When Zr2P (Cmmm) is calculated with optB88-vdW//rev-vdW-DF2 (remark: not checked against measurements), the ΔGf(200 °C) in the harmonic approximation, relative to solid Zr and black P is -1.078 eV atom⁻¹, the ΔGf(300 °C) in the harmonic approximation, relative to solid Zr and black P is -1.072 eV atom⁻¹ and the ΔGf(400 °C) in the harmonic approximation, relative to solid Zr and black P is -1.067 eV atom⁻¹. When TaBr5 (Pnma, No. 62) is calculated with RPBE//rev-vdW-DF2 (remark: not checked against measurements), the ΔfG at T = 200 °C, harmonic, referenced to Ta(s) + Br2(g) at p(Br2) = 1 bar is -0.590 eV atom⁻¹, the ΔfG at T = 300 °C, harmonic, referenced to Ta(s) + Br2(g) at p(Br2) = 1 bar is -0.527 eV atom⁻¹ and the ΔfG at T = 400 °C, harmonic, referenced to Ta(s) + Br2(g) at p(Br2) = 1 bar is -0.466 eV atom⁻¹. We ran r2SCAN+rVV10//rev-vdW-DF2 on IrB (Cmcm, No. 63) (remark: not checked against measurements) and found that its ΔfG at T = 200 °C within the harmonic approximation is -0.256 eV atom⁻¹, its ΔfG at T = 300 °C within the harmonic approximation is -0.258 eV atom⁻¹ and its ΔfG at T = 400 °C within the harmonic approximation is -0.261 eV atom⁻¹. We ran optB88-vdW//rev-vdW-DF2 on Ta3B2 (P4/mbm, No. 127) (remark: not checked against measurements) and found that its ΔfG at T = 200 °C within the harmonic approximation is -0.628 eV atom⁻¹, its ΔfG at T = 300 °C within the harmonic approximation is -0.623 eV atom⁻¹ and its ΔfG at T = 400 °C within the harmonic approximation is -0.619 eV atom⁻¹. We ran RPBE//rev-vdW-DF2 on O1-CoO2 (P-3m1) (remark: not checked against measurements; has imaginary modes; open d shells are described poorly without a U) and found that its ΔfG at T = 200 °C, harmonic, referenced to Co(s) + O2(g) at p(O2) = 1 bar is -0.368 eV atom⁻¹, its ΔfG at T = 300 °C, harmonic, referenced to Co(s) + O2(g) at p(O2) = 1 bar is -0.306 eV atom⁻¹ and its ΔfG at T = 400 °C, harmonic, referenced to Co(s) + O2(g) at p(O2) = 1 bar is -0.245 eV atom⁻¹. When C54 TiSi2 (Fddd, No. 70) is calculated with r2SCAN+rVV10//rev-vdW-DF2 (remark: not checked against measurements), the ΔfG at T = 200 °C within the harmonic approximation is -0.551 eV atom⁻¹, the ΔfG at T = 300 °C within the harmonic approximation is -0.550 eV atom⁻¹ and the ΔfG at T = 400 °C within the harmonic approximation is -0.548 eV atom⁻¹. When Pd6P (P21/c) is calculated with optB88-vdW//rev-vdW-DF2 (remark: not checked against measurements; counts from a falsely ferromagnetic state of an element), the ΔGf(200 °C) in the harmonic approximation, relative to solid Pd and black P is -0.290 eV atom⁻¹, the ΔGf(300 °C) in the harmonic approximation, relative to solid Pd and black P is -0.292 eV atom⁻¹ and the ΔGf(400 °C) in the harmonic approximation, relative to solid Pd and black P is -0.294 eV atom⁻¹. We ran rev-vdW-DF2 on Rh7B3 (P63mc) (remark: not checked against measurements) and found that its ΔfG at T = 200 °C within the harmonic approximation is -0.266 eV atom⁻¹, its ΔfG at T = 300 °C within the harmonic approximation is -0.271 eV atom⁻¹ and its ΔfG at T = 400 °C within the harmonic approximation is -0.276 eV atom⁻¹. When TiF2 (Fm-3m, No. 225) is calculated with r2SCAN+rVV10//rev-vdW-DF2 (remark: not checked against measurements; open d shells are described poorly without a U), the ΔfG at T = 200 °C, harmonic, referenced to Ti(s) + F2(g) at p(F2) = 1 bar is -2.986 eV atom⁻¹, the ΔfG at T = 300 °C, harmonic, referenced to Ti(s) + F2(g) at p(F2) = 1 bar is -2.930 eV atom⁻¹ and the ΔfG at T = 400 °C, harmonic, referenced to Ti(s) + F2(g) at p(F2) = 1 bar is -2.874 eV atom⁻¹. When CrB-type HfAl (Cmcm, No. 63) is calculated with RPBE//rev-vdW-DF2 (remark: not checked against measurements), the ΔfG at T = 200 °C within the harmonic approximation is -0.379 eV atom⁻¹, the ΔfG at T = 300 °C within the harmonic approximation is -0.374 eV atom⁻¹ and the ΔfG at T = 400 °C within the harmonic approximation is -0.370 eV atom⁻¹. We ran RPBE//rev-vdW-DF2 on rock-salt VN (remark: not checked against measurements; has imaginary modes) and found that its ΔfG at T = 200 °C, harmonic, referenced to V(s) + N2(g) at p(N2) = 1 bar is -0.614 eV atom⁻¹, its ΔfG at T = 300 °C, harmonic, referenced to V(s) + N2(g) at p(N2) = 1 bar is -0.578 eV atom⁻¹ and its ΔfG at T = 400 °C, harmonic, referenced to V(s) + N2(g) at p(N2) = 1 bar is -0.543 eV atom⁻¹. We ran RPBE//rev-vdW-DF2 on CdI2-type VI2 (P-3m1) (remark: not checked against measurements; open d shells are described poorly without a U) and found that its ΔfG at T = 200 °C, harmonic, referenced to V(s) + I2(g) at p(I2) = 1 bar is -0.239 eV atom⁻¹, its ΔfG at T = 300 °C, harmonic, referenced to V(s) + I2(g) at p(I2) = 1 bar is -0.184 eV atom⁻¹ and its ΔfG at T = 400 °C, harmonic, referenced to V(s) + I2(g) at p(I2) = 1 bar is -0.130 eV atom⁻¹.